Simulation summary

Formula, Space group, System, Theory, Remark, Result
Rh6CoNiAl8, I4/mmm, +3% biaxial strain in the (001) plane, PET-MAD-S 1.6 (machine-learned potential), -, energy relative to the unstrained structure 23.00 meV atom⁻¹; mean in-plane stress σ∥ (positive = tensile) 9.222 GPa
Cu2InAlO4, P2/m, at 1.5 GPa, DFT (PBEsol), -, effective mass of electrons 0.57 mₑ
Ti3Sn, "Pm-3m, No. 221", biaxially strained by +0.8% in the (001) plane, hybrid DFT (HSE06), -, theoretical bandgap energy 0.00 eV
IrCo2Pt2, "P4/n, No. 85", -, DFT (PBEsol), -, E_form 0.03 eV/atom
Al5P2AsSb2, "Imm2, No. 44", -, DFT (r2SCAN), -, mean atomic volume 24.3 Å^3/atom
Co7Ni, Fm-3m, -, DFT (PBEsol), -, bulk elastic modulus 232 GPa
15R-zinc sulfide, "R3m, No. 160", shear strain of +0.75% between the [1-100] and [11-20] directions, Stillinger-Weber (force field), -, energy relative to the unstrained structure 0.079 meV atom⁻¹; shear stress 0.173 GPa
Ge4Se3Te, "Pm, No. 6", -, rev-vdW-DF2, -, unit-cell edge length a 4.453 angstrom; unit cell dimension b 3.971 angstrom; lattice parameter c 11.18 angstrom; ρ 5.504 g/cm3; mean nearest-neighbour (NN) spacing 2.606 angstrom; cell angle beta (conventional cell) 90.29 °
CsLaS2, R-3m, -0.8% biaxial strain in the (11-20) plane, PET-OMat-S (machine-learned potential), -, mean atomic volume 32.7 Å^3/atom
TaMnRh2, "P4/mmm, No. 123", -, PBEsol+DMFT, -, max. long-lived d moment (PM state) 3.738 μB; largest instantaneous d-electron local moment 3.876 μB
Cd6S4SeTe, "Cm, No. 8", -, r2SCAN+rVV10, doubtful: it includes the strain energy of another functional's geometry, E_form -0.74 eV/atom
MgTi4Ag2Zn, R-3m, -, DFT (r2SCAN), -, "near-Fermi-level density of states (DOS, window half-width ≈ 0.2 eV) 0.748 states/eV per atom; spin polarization P close to the Fermi level -23.91 %; Voigt–Reuss–Hill shear modulus 26.51 GPa; VRH Young's modulus 73.27 GPa; C11 190.3 GPa; C12 83.35 GPa"
Be4Zn2Se5Te, "P3m1, No. 156", biaxially strained by +1% in the (0001) plane, GW (G0W0 from HSE06), -, theoretical bandgap energy 3.48 eV
CdZn5SSe5, "P3m1, No. 156", uniaxial strain ∥ [11-20]: -2.4%, DFT (r2SCAN), -, effective mass of electrons 0.13 mₑ
InAl3STe5, "Cm, No. 8", -, r2SCAN+rVV10, -, transverse elastic wave velocity in the polycrystal 1.761 km/s; Debye temperature from elastic constants 186.9 K
anatase titanium dioxide, -, biaxially strained by -2% in the (001) plane, DFT (r2SCAN), -, energy relative to the unstrained structure 9.005 meV atom⁻¹; mean in-plane stress σ∥ (positive = tensile) -6.077 GPa
MnFe4Pd2Ni, "P4/mmm, No. 123", uniaxial strain ∥ [100]: +1.2%, DFT (r2SCAN), -, lattice parameter c 14.49 angstrom; ρ 8.731 g/cm3; mean nearest-neighbour (NN) spacing 2.603 angstrom; minimum first-shell distance around Ni 2.514 angstrom; first-shell Ni bond distance (max.) 2.702 angstrom; average Poisson strain -0.330 %
MgCu2SiS2TeSe, "Cc, No. 9", -, DFT (PBEsol), -, "near-Fermi-level density of states (DOS, window half-width ≈ 0.4 eV) 0.380 states/eV per atom; total energy with respect to the Cm configuration with 67% unlike-atom pairs 121.4 meV atom⁻¹"
NbSn4S6Se4, "P3m1, No. 156", -, rVV10, -, E_form -0.50 eV/atom
Pt2NiCo3, "C2/m, No. 12", -, DFT (PBEsol), -, longitudinal acoustic velocity (polycrystalline average) 5.347 km/s; transverse elastic wave velocity in the polycrystal 2.883 km/s; Debye temperature from elastic constants 416.1 K
black orthorhombic cesium lead iodide, -, -, hybrid DFT (HSE06), -, theoretical Eg (direct) 3.289 eV
Ga3Al3As2Sb4, "P3m1, No. 156", "ε_biax = -2.4% in the (10-10) plane, all other strains zero", DFT (r2SCAN), -, mean nearest-neighbour (NN) spacing 2.523 angstrom; minimum first-shell distance around As 2.424 angstrom; first-shell As bond distance (max.) 2.536 angstrom
Si, Pm-3m, +2.25% biaxial strain in the (001) plane, DFT (PBEsol), -, first-shell Si bond distance (max.) 2.574 angstrom
PdPt4, "C2/m, No. 12", -, SevenNet-l3i5 (machine-learned potential), -, E_form -0.02 eV/atom